Relaxed structures from a DFT study of interstitial O near the interface of amorphous Al2O3 on β-Ga2O3(-201)

They can include metastable forms and reference structures, such as a clean host or a free molecule. Learned potentials proposed many of the starting structures, and made any amorphous part.

A periodic cell (Al48Ga60O163, charge +1, net moment 1 μB), relaxed in r2SCAN:
271
Lattice="10.5862 0 0 0.3246 10.5813 0 0 0 25.3893" pbc="T T T"
Al 0.473 9.931 0.033
Ga 5.978 8.681 0.13
Ga 3.693 6.654 0.216
Ga 9.891 2.254 0.35
Ga 7.841 0.142 0.425
Ga 1.707 4.233 0.444
O 3.395 4.853 0.82
O 5.46 6.939 0.786
O 7.616 9.073 1.037
O 1 2.668 1.084
O 0.414 5.511 1.071
O 4.776 9.95 1.1
O 9.601 0.469 1.185
O 3.896 1.91 1.233
O 6.22 4.014 1.152
O 8.4 6.129 1.16
O 6.662 1.431 1.259
O 2.622 7.69 1.276
O 10.5 8.49 1.307
O 1.861 10.428 1.31
O 8.83 3.384 1.411
Ga 6.474 5.879 2.014
Ga 4.357 3.757 2.081
Ga 2.093 1.598 2.226
Ga 1.054 7.181 2.234
Ga 8.706 8.021 2.183
Ga 3.226 9.272 2.157
Ga 5.084 0.789 2.41
Ga 7.285 2.895 2.474
Ga 9.396 4.942 2.475
Ga 10.857 10.11 2.629
O 4.959 5.302 3.126
O 2.783 3.204 3.16
O 7.139 7.353 3.154
O 3.334 0.382 3.289
O 5.522 2.522 3.329
O 9.911 6.711 3.252
O 7.681 4.633 3.355
O 2.088 6.029 3.419
O 4.302 8.186 3.409
O 1.508 8.828 3.394
O 0.647 1.074 3.488
O 9.275 9.44 3.457
O 6.469 10.254 3.504
O 8.338 1.765 3.598
O 10.537 3.928 3.567
Ga 3.802 6.492 3.939
Ga 6.004 8.531 4.001
Ga 7.809 0.099 4.146
Ga 10.024 2.263 4.138
Ga 1.677 4.354 4.056
Ga 3.219 0.519 5.14
Ga 9.775 6.877 5.117
Ga 5.401 2.647 5.184
Ga 7.579 4.766 5.199
Ga 1.406 8.951 5.229
O 4.914 0.962 5.717
O 9.281 5.208 5.727
O 0.868 7.281 5.731
O 3.086 9.435 5.742
O 7.092 3.084 5.758
O 4.25 3.841 5.938
O 1.513 4.487 5.921
O 6.43 5.958 5.944
O 3.685 6.607 5.851
O 8.63 8.045 5.942
O 5.883 8.71 5.885
O 7.705 0.259 5.989
O 2.093 1.714 5.954
O 9.89 2.392 5.989
O 10.817 10.163 5.957
Ga 4.87 5.386 6.928
Ga 1.921 6.234 6.928
Ga 7.074 7.485 6.942
Ga 4.12 8.352 6.914
Ga 0.533 1.127 6.952
Ga 8.128 2.026 7.004
Ga 2.706 3.252 6.954
Ga 10.311 4.144 6.97
Ga 9.261 9.581 6.956
Ga 6.276 10.482 6.959
O 9.352 0.763 7.969
O 6.569 1.444 8.011
O 0.95 2.897 7.966
O 8.754 3.57 8.018
O 3.117 5.026 7.963
O 0.377 5.66 7.993
O 5.298 7.136 7.954
O 2.556 7.773 7.955
O 7.485 9.221 7.966
O 4.739 9.885 7.971
O 1.564 0.065 8.205
O 3.747 2.2 8.22
O 5.901 4.336 8.223
O 8.097 6.421 8.231
O 10.293 8.525 8.209
Ga 3.265 0.503 8.745
Ga 5.429 2.656 8.784
Ga 7.589 4.756 8.8
Ga 9.804 6.847 8.775
Ga 1.408 8.959 8.76
Ga 9.265 0.866 9.809
Ga 0.851 3.037 9.808
Ga 2.943 5.192 9.812
Ga 5.164 7.314 9.802
Ga 7.38 9.33 9.813
O 0.348 1.368 10.386
O 2.527 3.494 10.39
O 4.636 5.647 10.368
O 6.867 7.673 10.407
O 9.054 9.796 10.399
O 8.095 2.074 10.548
O 10.285 4.281 10.54
O 6.175 10.531 10.533
O 3.143 0.665 10.611
O 1.818 6.377 10.648
O 9.662 7.002 10.647
O 4.001 8.473 10.609
O 1.259 9.117 10.624
O 5.38 2.812 10.688
O 7.458 4.818 10.714
Ga 6.524 1.413 11.501
Ga 8.815 3.622 11.489
Ga 1.36 0.302 11.627
Ga 3.559 2.425 11.641
Ga 5.599 4.657 11.636
Ga 4.634 10.002 11.62
Ga 0.264 5.809 11.675
Ga 7.903 6.638 11.697
Ga 2.451 7.905 11.651
Ga 10.086 8.762 11.668
O 2.032 1.823 12.647
O 4.089 4.017 12.626
O 6.284 6.145 12.643
O 10.702 10.32 12.631
O 4.764 1.196 12.67
O 9.809 2.576 12.736
O 9.12 5.426 12.729
O 8.537 8.166 12.683
O 2.871 9.641 12.662
O 7.546 0.389 12.764
O 7.371 2.834 12.82
O 1.286 4.716 12.842
O 0.68 7.574 12.777
O 5.678 8.953 12.839
O 3.45 6.882 12.943
Ga 9.201 0.951 13.346
O 6.564 3.753 13.331
Ga 0.869 3.026 13.382
Ga 7.371 9.342 13.433
Ga 2.94 5.199 13.468
Ga 5.14 7.319 13.478
Al 2.758 9.792 14.43
Al 4.632 1.273 14.472
Al 9.121 5.569 14.55
Al 0.536 7.712 14.591
O 4.413 10.219 14.929
O 6.237 1.746 15.01
O 1.269 0.313 15.148
O 8.65 3.96 15.074
O 10.747 6.051 15.104
O 9.054 1.058 15.182
O 0.761 2.966 15.211
O 2.13 8.302 15.157
Al 6.948 3.38 15.279
O 2.842 5.095 15.273
O 7.971 6.713 15.323
O 5.282 7.439 15.316
O 7.247 9.502 15.278
O 3.521 2.377 15.363
O 9.947 8.818 15.41
O 5.623 4.624 15.477
Al 1.872 1.764 16.002
Al 7.203 0.669 16.135
Al 6.393 6.228 16.097
Al 9.699 2.836 16.165
Al 4.022 3.968 16.164
Al 5.495 9.104 16.156
Al 10.454 10.436 16.182
Al 1.347 5.234 16.446
Al 8.445 8.255 16.389
O 7.731 2.543 16.826
Al 2.288 8.385 16.965
O 5.599 0.123 17.078
O 10.622 1.46 17.142
O 10.504 4.231 17.195
O 1.476 6.846 17.341
O 6.7 8.022 17.318
O 3.901 9.098 17.257
O 8.665 10.355 17.274
O 0.995 9.544 17.447
O 2.659 4.25 17.46
O 6.962 5.286 17.488
O 2.565 1.097 17.559
O 9.301 7.223 17.711
O 5.086 3.492 17.781
Al 4.045 0.175 17.928
Al 6.942 3.459 18.212
Al 1.023 0.506 18.306
Al 8.289 5.926 18.425
Al 0.327 7.433 18.713
Al 3.791 4.124 18.783
Al 7.778 0.459 18.91
Al 10.255 4.085 18.928
O 8.502 4.209 19.014
Al 6.614 8.217 19.122
O 6.683 1.881 19.166
O 10.678 5.749 19.561
O 2.09 7.907 19.625
O 4.371 0.452 19.665
O 4.166 5.577 19.684
O 4.913 8.334 19.708
O 7.539 9.565 19.739
O 7.506 6.785 19.752
O 9.152 0.654 19.923
O 0.489 2.844 19.852
O 10.297 8.578 19.944
O 1.169 0.17 19.961
O 3.479 2.931 20.039
Al 3.591 7.185 20.142
Al 5.226 2.062 20.262
Al 4.424 9.715 20.799
Al 10.536 1.251 20.936
Al 1.938 3.049 20.853
O 5.833 3.724 20.927
Al 1.238 9.104 20.862
Al 9.069 9.567 20.919
Al 5.036 5.3 21.341
Al 0.325 5.817 21.318
Al 7.992 6.484 21.433
O 1.659 4.649 21.676
O 4.09 6.861 21.819
O 2.925 9.419 21.766
O 9.247 5.226 21.85
O 10.615 10.219 21.946
O 5.424 1.472 21.957
O 1.564 1.802 21.976
O 0.917 7.316 22.006
O 8.661 8.014 21.96
O 6.407 6.232 22.092
O 5.555 9.312 22.083
O 9.502 2.195 22.241
O 8.155 10.538 22.325
O 4.296 4.385 22.742
Al 6.17 0.063 22.751
Al 5.622 3.124 22.752
Al 5.487 7.641 22.84
Al 8.903 3.72 22.904
Al 9.265 0.638 23.235
Al 2.661 4.752 23.171
O 7.201 3.694 23.481
Al 3.11 9.404 23.562
Al 1.746 1.71 23.7
Al 0.992 7.362 23.742
Al 8.635 8.274 23.71
O 6.923 7.954 24.003
O 3.066 0.523 24.104
O 2.076 3.4 24.153
O 2.21 6.125 24.216
O 4.276 8.157 24.195
O 9.88 7.027 24.251
O 1.534 8.946 24.264
O 0.243 1.02 24.37
O 5.281 2.409 24.397
O 9.766 4.129 24.413
O 9.419 9.72 24.416
O 6.209 10.492 24.503
O 8.268 1.665 24.677
Al 4.501 0.965 25.144
Al 6.827 2.873 25.142
Al 9.596 5.64 25.302

A periodic cell (Al48Ga60O163, charge +1, net moment 1 μB), relaxed in r2SCAN:
271
Lattice="10.5862 0 0 0.3246 10.5813 0 0 0 25.3893" pbc="T T T"
Al 0.476 9.933 0.032
Ga 5.979 8.681 0.13
Ga 3.694 6.657 0.221
Ga 9.89 2.256 0.347
Ga 7.84 0.144 0.421
Ga 1.706 4.235 0.443
O 3.393 4.856 0.822
O 5.459 6.942 0.789
O 7.616 9.076 1.037
O 0.996 2.672 1.083
O 6.215 4.019 1.148
O 0.414 5.513 1.072
O 4.776 9.954 1.099
O 9.599 0.472 1.183
O 3.893 1.913 1.228
O 8.399 6.131 1.154
O 6.66 1.435 1.254
O 2.619 7.693 1.277
O 10.498 8.493 1.306
O 1.859 10.431 1.308
O 8.819 3.388 1.4
Ga 6.47 5.88 2.015
Ga 4.354 3.759 2.078
Ga 2.089 1.6 2.222
Ga 1.048 7.187 2.234
Ga 8.703 8.023 2.18
Ga 3.222 9.278 2.155
Ga 5.077 0.794 2.409
Ga 7.278 2.898 2.47
Ga 9.388 4.947 2.471
Ga 10.85 10.113 2.625
O 4.951 5.307 3.126
O 2.775 3.208 3.158
O 9.902 6.716 3.248
O 7.134 7.358 3.153
O 3.325 0.387 3.285
O 5.512 2.528 3.32
O 7.67 4.64 3.344
O 2.078 6.034 3.417
O 4.295 8.193 3.406
O 1.498 8.833 3.397
O 0.64 1.076 3.484
O 9.27 9.444 3.455
O 6.464 10.26 3.499
O 8.33 1.768 3.591
O 10.525 3.93 3.56
Ga 3.791 6.499 3.933
Ga 1.665 4.359 4.048
Ga 5.996 8.539 3.994
Ga 7.803 0.102 4.141
Ga 10.016 2.264 4.133
Ga 3.19 0.538 5.135
Ga 9.749 6.895 5.112
Ga 5.374 2.663 5.171
Ga 7.553 4.782 5.187
Ga 1.378 8.968 5.231
O 4.889 0.977 5.706
O 7.066 3.099 5.743
O 9.255 5.223 5.717
O 0.84 7.298 5.732
O 3.059 9.454 5.742
O 3.658 6.626 5.843
O 2.051 1.729 5.936
O 4.217 3.858 5.915
O 1.481 4.502 5.911
O 6.403 5.981 5.92
O 8.607 8.07 5.93
O 5.862 8.732 5.876
O 7.687 0.272 5.982
O 9.864 2.399 5.98
O 10.79 10.178 5.968
Ga 2.667 3.267 6.935
Ga 4.84 5.406 6.906
Ga 1.892 6.251 6.925
Ga 7.05 7.506 6.926
Ga 4.093 8.371 6.908
Ga 6.251 10.494 6.946
Ga 0.503 1.144 6.961
Ga 8.106 2.035 6.985
Ga 10.285 4.157 6.957
Ga 9.234 9.598 6.965
O 3.087 5.039 7.944
O 5.275 7.157 7.934
O 9.314 0.787 7.987
O 6.546 1.454 7.992
O 0.91 2.91 7.959
O 8.732 3.579 8.001
O 0.349 5.671 7.994
O 2.527 7.791 7.953
O 7.46 9.241 7.964
O 4.715 9.901 7.968
O 1.532 0.083 8.213
O 3.699 2.201 8.171
O 5.878 4.351 8.177
O 8.079 6.448 8.197
O 10.263 8.544 8.22
Ga 3.235 0.516 8.745
Ga 5.381 2.668 8.71
Ga 7.569 4.78 8.75
Ga 9.777 6.862 8.776
Ga 1.38 8.975 8.765
Ga 9.197 0.922 9.83
Ga 0.796 3.058 9.803
Ga 2.91 5.202 9.794
Ga 5.134 7.339 9.779
Ga 7.351 9.351 9.812
O 4.609 5.667 10.316
O 0.289 1.398 10.405
O 2.478 3.507 10.36
O 6.831 7.696 10.401
O 9.008 9.842 10.42
O 3.108 0.674 10.611
O 8.041 2.131 10.615
O 5.276 2.788 10.579
O 10.249 4.293 10.572
O 7.46 4.893 10.63
O 1.798 6.391 10.644
O 9.64 7.023 10.649
O 3.97 8.489 10.598
O 1.231 9.133 10.633
O 6.149 10.54 10.554
Ga 6.447 1.463 11.497
Ga 5.598 4.628 11.512
Ga 1.325 0.317 11.624
Ga 3.512 2.442 11.612
Ga 8.765 3.698 11.561
Ga 4.607 10.003 11.624
Ga 0.251 5.822 11.674
Ga 7.866 6.654 11.685
Ga 2.437 7.912 11.654
Ga 10.059 8.777 11.662
O 6.946 3.294 12.504
O 4.089 4.037 12.542
O 1.981 1.848 12.629
O 6.278 6.055 12.632
O 10.662 10.339 12.63
O 4.739 1.217 12.675
O 9.098 5.444 12.74
O 8.494 8.203 12.662
O 2.856 9.653 12.662
O 7.455 0.511 12.843
O 9.695 2.629 12.83
O 1.269 4.719 12.843
O 0.664 7.581 12.775
O 5.657 8.931 12.834
O 3.447 6.882 12.937
Ga 9.166 0.956 13.361
Ga 0.813 3.035 13.385
Ga 2.948 5.182 13.434
Ga 7.338 9.39 13.412
Ga 5.161 7.267 13.46
O 6.381 3.419 13.694
Al 2.786 9.78 14.432
Al 4.664 1.283 14.482
Al 9.134 5.551 14.568
Al 0.559 7.691 14.59
O 4.439 10.222 14.936
O 1.289 0.294 15.149
O 8.69 3.948 15.132
O 10.769 6.032 15.108
O 9.048 1.008 15.207
O 6.242 1.701 15.163
O 0.776 2.948 15.221
O 2.862 5.074 15.248
O 2.154 8.286 15.15
O 8.001 6.701 15.341
O 5.309 7.414 15.302
O 7.264 9.472 15.274
O 3.543 2.375 15.364
O 9.98 8.794 15.414
Al 7.019 3.352 15.455
O 5.663 4.617 15.55
Al 1.9 1.746 15.997
Al 6.429 6.235 16.14
Al 5.513 9.072 16.149
Al 7.255 0.576 16.153
Al 9.743 2.83 16.216
Al 4.043 3.965 16.158
Al 10.495 10.41 16.177
Al 1.38 5.221 16.442
Al 8.487 8.231 16.397
O 7.825 2.521 16.921
Al 2.314 8.36 16.956
O 5.646 0.049 17.124
O 0.068 1.433 17.148
O 10.553 4.218 17.226
O 3.924 9.068 17.25
O 1.507 6.827 17.343
O 6.714 7.964 17.317
O 8.7 10.282 17.294
O 2.714 4.25 17.456
O 7.029 5.248 17.503
O 1.027 9.519 17.45
O 2.598 1.071 17.553
O 9.337 7.207 17.724
O 5.141 3.461 17.823
Al 4.073 0.14 17.934
Al 1.058 0.482 18.308
Al 6.991 3.438 18.297
Al 8.335 5.912 18.451
Al 0.362 7.427 18.721
Al 3.833 4.109 18.79
Al 7.799 0.43 18.92
Al 10.293 4.079 18.956
O 8.544 4.203 19.073
Al 6.631 8.197 19.123
O 6.711 1.847 19.206
O 10.709 5.746 19.574
O 2.109 7.894 19.633
O 4.38 0.437 19.671
O 4.192 5.569 19.686
O 4.93 8.324 19.709
O 7.559 9.539 19.746
O 7.526 6.77 19.761
O 9.176 0.635 19.924
O 0.518 2.828 19.863
O 1.192 0.155 19.966
O 3.497 2.922 20.046
O 10.319 8.565 19.952
Al 3.611 7.173 20.144
Al 5.234 2.045 20.265
Al 4.439 9.702 20.805
Al 10.558 1.239 20.937
Al 1.961 3.041 20.867
O 5.855 3.716 20.921
Al 1.256 9.092 20.872
Al 9.089 9.553 20.925
Al 5.057 5.293 21.343
Al 0.345 5.815 21.332
Al 8.01 6.477 21.444
O 1.677 4.644 21.683
O 4.106 6.852 21.822
O 2.941 9.409 21.773
O 9.268 5.223 21.861
O 5.432 1.465 21.963
O 1.583 1.791 21.984
O 0.935 7.315 22.015
O 8.677 8.008 21.968
O 10.632 10.211 21.952
O 6.423 6.225 22.099
O 5.573 9.302 22.085
O 9.518 2.189 22.239
O 8.168 10.533 22.323
O 4.312 4.375 22.737
Al 6.184 0.057 22.751
Al 5.637 3.116 22.751
Al 5.5 7.634 22.845
Al 8.917 3.713 22.905
Al 9.276 0.635 23.233
Al 2.68 4.749 23.177
O 7.214 3.693 23.479
Al 3.119 9.403 23.568
Al 1.756 1.707 23.708
Al 8.644 8.27 23.718
Al 1.002 7.361 23.751
O 6.932 7.949 24.009
O 3.075 0.521 24.109
O 2.089 3.398 24.158
O 2.222 6.122 24.219
O 4.285 8.156 24.198
O 9.89 7.023 24.255
O 1.542 8.946 24.269
O 0.25 1.018 24.372
O 5.292 2.409 24.396
O 9.778 4.123 24.416
O 9.426 9.718 24.417
O 6.219 10.49 24.503
O 8.273 1.663 24.672
Al 4.511 0.967 25.144
Al 6.835 2.877 25.144
Al 9.598 5.636 25.301

A periodic cell (Al48Ga60O163, charge +1, net moment 1 μB), relaxed in r2SCAN:
271
Lattice="10.5862 0 0 0.3246 10.5813 0 0 0 25.3893" pbc="T T T"
Al 0.476 9.93 0.033
Ga 5.986 8.684 0.133
Ga 3.697 6.664 0.218
Ga 9.896 2.263 0.345
Ga 7.848 0.147 0.429
Ga 1.71 4.242 0.433
O 3.398 4.862 0.817
O 5.463 6.95 0.797
O 7.62 9.081 1.044
O 1.004 2.68 1.083
O 6.224 4.021 1.146
O 0.413 5.517 1.072
O 4.779 9.959 1.103
O 9.607 0.479 1.185
O 3.9 1.919 1.23
O 8.402 6.138 1.161
O 6.668 1.44 1.259
O 2.627 7.7 1.281
O 10.506 8.501 1.31
O 1.867 10.439 1.311
O 8.84 3.395 1.413
Ga 6.484 5.891 2.016
Ga 4.364 3.772 2.077
Ga 2.101 1.614 2.223
Ga 1.058 7.197 2.237
Ga 8.714 8.034 2.186
Ga 3.23 9.286 2.16
Ga 5.089 0.807 2.41
Ga 7.293 2.91 2.469
Ga 9.408 4.957 2.474
Ga 10.865 10.129 2.628
O 4.964 5.318 3.126
O 2.791 3.221 3.159
O 7.147 7.37 3.161
O 3.342 0.402 3.292
O 5.529 2.542 3.326
O 7.686 4.653 3.347
O 9.917 6.731 3.251
O 2.093 6.048 3.421
O 4.308 8.207 3.41
O 1.513 8.85 3.401
O 0.656 1.091 3.491
O 9.284 9.462 3.458
O 6.478 10.277 3.506
O 8.346 1.787 3.6
O 10.544 3.947 3.57
Ga 3.808 6.512 3.935
Ga 6.01 8.555 3.995
Ga 7.818 0.12 4.148
Ga 10.034 2.28 4.139
Ga 1.685 4.372 4.055
Ga 3.224 0.56 5.141
Ga 9.775 6.922 5.116
Ga 5.407 2.687 5.178
Ga 7.583 4.806 5.188
Ga 1.403 8.999 5.235
O 4.92 1.004 5.721
O 9.284 5.249 5.721
O 0.866 7.326 5.734
O 3.085 9.478 5.748
O 7.096 3.126 5.757
O 3.686 6.644 5.847
O 4.253 3.881 5.926
O 1.517 4.522 5.918
O 6.434 5.998 5.933
O 8.634 8.108 5.924
O 5.883 8.753 5.879
O 7.713 0.309 5.991
O 2.1 1.754 5.959
O 9.901 2.428 5.99
O 10.82 10.215 5.977
Ga 4.873 5.426 6.919
Ga 1.927 6.277 6.92
Ga 7.077 7.541 6.918
Ga 4.123 8.395 6.913
Ga 0.538 1.177 6.973
Ga 8.139 2.068 6.997
Ga 2.718 3.29 6.954
Ga 10.326 4.184 6.96
Ga 9.261 9.635 6.969
Ga 6.282 10.531 6.96
O 5.303 7.176 7.941
O 9.343 0.833 8.007
O 6.591 1.483 8.028
O 0.964 2.941 7.97
O 8.771 3.61 8.012
O 3.122 5.064 7.953
O 0.384 5.703 7.986
O 2.558 7.818 7.953
O 7.488 9.28 7.959
O 4.748 9.927 7.977
O 1.571 0.118 8.22
O 3.765 2.241 8.222
O 5.908 4.369 8.207
O 8.119 6.493 8.173
O 10.296 8.584 8.211
Ga 7.606 4.83 8.724
Ga 3.276 0.548 8.753
Ga 5.448 2.692 8.796
Ga 9.815 6.9 8.759
Ga 1.413 9.009 8.759
Ga 0.87 3.078 9.814
Ga 2.954 5.23 9.8
Ga 5.174 7.361 9.788
Ga 7.372 9.416 9.805
Ga 9.206 0.987 9.854
O 4.649 5.685 10.337
O 0.313 1.435 10.409
O 2.55 3.533 10.391
O 6.872 7.752 10.374
O 9.034 9.892 10.412
O 10.324 4.332 10.548
O 5.843 0.01 10.565
O 3.131 0.701 10.618
O 7.535 4.971 10.594
O 1.838 6.422 10.636
O 9.687 7.07 10.625
O 4.006 8.505 10.611
O 1.262 9.159 10.623
O 8.047 2.175 10.717
O 5.385 2.836 10.699
Ga 8.825 3.768 11.506
Ga 1.358 0.342 11.618
Ga 6.47 1.448 11.61
Ga 5.638 4.684 11.562
Ga 7.923 6.708 11.634
Ga 10.092 8.814 11.645
Ga 4.624 10.025 11.629
Ga 3.553 2.468 11.667
Ga 0.304 5.863 11.675
Ga 2.459 7.938 11.655
O 2 1.871 12.633
O 4.177 4.033 12.633
O 6.29 6.207 12.568
O 10.701 10.366 12.615
O 4.708 1.17 12.701
O 9.187 5.493 12.7
O 8.545 8.213 12.654
O 2.863 9.655 12.668
O 7.528 0.436 12.835
O 9.716 2.67 12.801
O 7.101 3.997 12.795
O 1.329 4.733 12.831
O 0.688 7.601 12.771
O 3.456 6.896 12.942
O 5.685 8.976 12.85
Ga 9.212 0.984 13.348
O 6.868 2.796 13.308
Ga 0.833 3.063 13.382
Ga 7.381 9.355 13.447
Ga 2.992 5.191 13.461
Ga 5.149 7.335 13.46
Al 2.741 9.733 14.442
Al 4.59 1.169 14.506
Al 9.144 5.5 14.527
Al 0.529 7.665 14.589
O 4.398 10.114 14.964
O 1.257 0.261 15.147
O 6.163 1.568 15.146
O 8.67 3.9 15.073
O 10.766 5.993 15.089
O 9.072 1.026 15.184
O 0.77 2.942 15.213
Al 7.021 3.157 15.246
O 2.119 8.242 15.164
O 5.711 4.426 15.34
O 2.903 5.052 15.267
O 7.985 6.634 15.29
O 5.312 7.322 15.31
O 7.253 9.413 15.299
O 3.496 2.301 15.357
O 9.935 8.76 15.414
Al 1.851 1.711 16.013
Al 6.415 6.033 15.957
Al 4.051 3.874 16.128
Al 7.161 0.522 16.202
Al 9.715 2.79 16.178
Al 5.497 8.976 16.207
Al 10.444 10.386 16.181
Al 1.363 5.166 16.44
Al 8.431 8.159 16.377
O 7.758 2.477 16.834
Al 2.276 8.314 16.973
O 0.067 1.415 17.137
O 5.924 10.57 17.15
O 10.505 4.186 17.201
O 1.471 6.777 17.346
O 6.735 8.001 17.343
O 3.894 8.994 17.277
O 8.687 10.325 17.304
O 2.652 4.169 17.43
O 6.926 5.24 17.447
O 0.985 9.482 17.447
O 2.573 1.011 17.554
O 5.08 3.471 17.734
O 9.297 7.158 17.7
Al 4.032 0.077 17.954
Al 6.936 3.421 18.179
Al 1.029 0.441 18.303
Al 8.233 5.9 18.401
Al 0.314 7.388 18.711
Al 3.786 4.096 18.753
Al 7.779 0.44 18.929
Al 10.237 4.069 18.932
O 8.478 4.194 18.994
Al 6.62 8.207 19.127
O 6.663 1.856 19.152
O 10.684 5.719 19.569
O 2.089 7.879 19.62
O 4.354 0.42 19.683
O 4.163 5.548 19.664
O 7.493 6.757 19.75
O 4.917 8.317 19.715
O 7.54 9.55 19.764
O 9.15 0.64 19.937
O 0.476 2.83 19.861
O 10.291 8.547 19.939
O 1.164 0.138 19.963
O 3.477 2.91 20.019
Al 3.595 7.158 20.125
Al 5.213 2.035 20.262
Al 1.937 3.035 20.843
Al 4.418 9.685 20.815
Al 10.541 1.232 20.936
O 5.828 3.699 20.922
Al 1.233 9.069 20.863
Al 9.072 9.545 20.925
Al 5.036 5.278 21.33
Al 0.327 5.796 21.321
Al 7.992 6.463 21.43
O 1.665 4.633 21.674
O 4.091 6.837 21.806
O 2.918 9.394 21.773
O 9.248 5.207 21.851
O 10.615 10.196 21.949
O 5.425 1.452 21.958
O 1.572 1.786 21.97
O 0.915 7.301 22.006
O 8.658 7.994 21.96
O 6.407 6.21 22.094
O 5.551 9.291 22.097
O 9.507 2.179 22.246
O 8.156 10.516 22.337
Al 5.623 3.108 22.747
O 4.298 4.369 22.737
Al 6.169 0.045 22.754
Al 5.487 7.617 22.843
Al 8.905 3.704 22.906
Al 9.268 0.625 23.236
Al 2.665 4.742 23.168
O 7.201 3.682 23.477
Al 3.107 9.389 23.566
Al 1.75 1.701 23.694
Al 0.988 7.351 23.742
Al 8.633 8.27 23.709
O 6.922 7.943 24.008
O 3.067 0.51 24.104
O 2.082 3.389 24.151
O 2.2 6.109 24.216
O 4.269 8.134 24.195
O 9.877 7.021 24.251
O 1.532 8.934 24.27
O 0.248 1.013 24.369
O 5.28 2.399 24.394
O 9.768 4.121 24.415
O 9.421 9.713 24.423
O 6.209 10.484 24.506
O 8.272 1.664 24.678
Al 4.499 0.958 25.145
Al 6.823 2.868 25.139
Al 9.593 5.636 25.302
